Calculated properties

Nd5Se2S2 (space group R-3m)
functional: r2SCAN
enthalpy of formation: -1.93 eV atom⁻¹

Be35MnSe36 (space group Cm)
functional: r2SCAN
shear modulus: 42 GPa
Young modulus: 101 GPa

Y3CuGe2 (space group Pnma)
functional: r²SCAN+rVV10
net spin moment: 0.00 μB/atom

Ag2GaAlTe4 (space group I-4)
functional: r2SCAN
net spin moment: 0.00 μB/atom

Ca3Ga2N4 (space group C2/c)
functional: HSE06
calculated smallest valence-to-conduction band separation at the same k-point: 3.18 eV
calculated band gap with SOC: 3.18 eV
volumetric mass density: 4.27 g/cc
E_compound − E_competing phases: -38 meV/atom
experiment: density = 4.211 g/cm³ (α, monoclinic, X-ray density)

Mg8CdIr7F48 (space group R-3)
functional: r2SCAN
cell volume per atom: 12.7 Å3/atom

Hg12Ga (space group Im-3)
functional: r²SCAN+rVV10
enthalpy of formation: 0.03 eV atom⁻¹

BaSn3O4 (space group P-62c), Na at an interstitial site (Na_i)
functional: the study of a defect (r²SCAN, against HSE06's band edges)
formation energy of the defect with the Fermi level at mid-gap, under growth conditions that favour it: 1.82 eV
formation energy of the interstitial with the Fermi level at midgap, referenced to the pure element: 0.25 eV

Ba3In2 (space group C2/c)
functional: r²SCAN+rVV10
net spin moment: 0.00 μB/atom

GeSiS4 (space group I-4), interstitial B
functional: r2SCAN
relaxation volume Ω_rel of an interstitial boron atom: 47.6 Å³
change in total magnetic moment of the cell on adding one B atom: 1 Bohr magnetons

Pb2ZnO5 (space group Cmcm)
functional: HSE06
cell volume per atom: 14.4 Å3/atom

Ti7Sn4 (space group C2/m)
functional: r²SCAN+rVV10
cell volume per atom: 18.9 Å3/atom

Mg3Ti9O20 (space group Cm)
functional: PBEsol
remark: the magnetic order is undecided
net spin moment: 0.03 μB/atom

Co3PdTe8 (space group C2/m)
functional: r²SCAN+rVV10
cell volume per atom: 23.1 Å3/atom

Y2Zn2Te (space group P-6m2)
functional: r2SCAN
enthalpy of formation: -0.91 eV atom⁻¹

Sc2AuZn (space group P4/mmm)
functional: r2SCAN
net spin moment: 0.00 μB/atom

HfTi3N4 (space group Pm-3m), neutral N vacancy (VN)
functional: r2SCAN
vacancy-induced change in total magnetic moment: 0.00 Bohr magnetons

Ta4GaB (space group P4/mcc), (102) slab
functional: r2SCAN
work function Φ: 4.28 eV

MgZnSi2As4 (space group I-4)
functional: r²SCAN+rVV10
B_0: 73 GPa

NiGaAlO4 (space group Imma), (001) slab
functional: r2SCAN
remark: on (001), with the saddle 0.14 eV below the gas
dissociative adsorption barrier of gas-phase H2 (r2SCAN): 0 eV

Cu5Si (space group P-62m), (0001) slab
functional: r2SCAN
remark: on the Cu side of (0001), next to Cu
kinetic barrier to dissociation of surface-bound NH3 with the r2SCAN meta-GGA: 1.54 eV
dissociative adsorption barrier of gas-phase NH3 (r2SCAN): 0.95 eV
adsorption energy ΔE_ads of NH3 dissociated into neighboring fragments, calculated with r2SCAN: -0.14 eV
DFT-r2SCAN transition-state energy for bond cleavage in NH3: 0.948 eV

YSbSe3 (space group Pnma)
functional: HSE06
calculated smallest valence-to-conduction band separation at the same k-point: 1.77 eV
calculated band gap with SOC: 1.59 eV

inverse trirutile Cr2WO6 (space group P42/mnm), (001) slab, on: cation
functional: r²SCAN+U
cation-site H2O adsorption energy: -1.45 eV
cation-site NH3 adsorption energy: -1.43 eV
E_ads(H2O) − E_ads(NH3) on a metal or metalloid ion: -0.02 eV

Mn4Fe2Ga3 (space group I4/mmm)
functional: r2SCAN
net spin moment: 0.00 μB/atom